Computed values

* clean ZrN(100) slab, etch step *Zr + *NH2 + HCl(g) → *Zr-Cl + NH3(g) (HCl turning NH2 into NH3; once the site has reacted with 2 HCl), 1.36 nm² cell: r²SCAN+rVV10 (remark: the saddle covers only a later part of the step) Zr-Cl separation at the saddle point (bond formed in the reaction) 2.79 Å, N-H separation at the saddle point (bond formed in the reaction) 1.97 Å, r(Cl-H) at the TS, bond broken 1.33 Å, N-Zr interatomic distance at the saddle point, shorter of two bonds the reaction breaks 2.34 Å, N–Zr distance at the saddle point, longer of two bonds broken by the reaction 2.38 Å, lower-bound estimate of the imaginary harmonic frequency at the transition state 60 cm-1